DFT results

We ran r2SCAN+rVV10 shifted to the HSE06 gap on Br8 In1 Np1 Pb2 (No. 10) and found that its onset of direct absorption at 1 per μm is 3.37 eV, its calculated onset above band gap is 0.70 eV, its onset of direct absorption at 10 per μm is 4.10 eV, its direct absorption at 589 nm is 0.00 per μm and its efficiency of an ideal solar cell 0.5 μm thick by direct absorption is 1.7 %.